crystal & space group & case & functional & quadrupole coupling eQV_zz at the Os site [mm/s] & principal EFG component V$_{zz}$ at the Os site [×10²¹ V/m²] & osmium electric field gradient (EFG) asymmetry parameter \\
\hline
DyOsB2 & Pnma & 189Os Mössbauer spectrum & r2SCAN & 11.75 & 16.5 & 0.74 \\